Computed values

crystal; space group; functional; formation energy [eV per atom]; experiment
CsSb2; C2/m, no. 12; r²SCAN+rVV10; -0.5; -
RhSeI; P3m1; r²SCAN+D4; -0.4; -
FeO2H; P2/c; r²SCAN+rVV10; -1.4; FeO2H (goethite (α), Pnma): formation enthalpy -559.3 kJ/mol, or -1.449 eV/atom (298 K)
Cs2AgScI6; Fm-3m; r²SCAN+rVV10; -1.4; -
BaReO3; Pm-3m, no. 221; DFT-r2SCAN; -2.3; -
Si; P3_121, no. 152; DFT-r2SCAN; 0.1; -
Tl3CuBr5; C2/c, no. 15; DFT-r2SCAN; -0.8; -
ScP2; C2/m; DFT-r2SCAN; -0.9; -
Fe3F8; C2/m, no. 12; r²SCAN+U; -2.5; -
BaCrBr4; I4/mcm, no. 140; r²SCAN+rVV10; -1.7; -
HoO(OH); Pmn2_1, no. 31; r²SCAN+rVV10; -2.9; -
Ba2Ca5Ir3N8; P4mm, no. 99; DFT-r2SCAN; -0.6; -
AuBe5-type ZrCu5; -; DFT-r2SCAN; -0.1; -
AgRuF6; P4_2/mcm, no. 132; r²SCAN+rVV10; -1.9; -
LaZrN2I; Cmcm, no. 63; r²SCAN+rVV10; -1.7; -
RbZr2N3; I4/mmm, no. 139; DFT-PBE; -1.2; -
TaNSe; P213; DFT-r2SCAN; -0.9; -
PbO2; P321, no. 150; DFT-PBE; -0.7; PbO2 (plattnerite, P42/mnm): formation enthalpy -277.4 kJ/mol, or -0.9584 eV/atom (298.15 K)
CuBeS2; P-4m2; r²SCAN+rVV10; -0.7; -
Cs2SrVI6; P2_1/c, no. 14; DFT-PBE; -1.3; -
Ba3Zr2O7; I4/mmm; DFT-r2SCAN; -3.5; -
Li3CuO2; Pnnm, no. 58; r²SCANh; -1.6; -
CsB2F7; P1, no. 1; DFT-PBE; -2.9; -
ThTi2N4; Cmmm, no. 65; DFT-r2SCAN; -1.6; -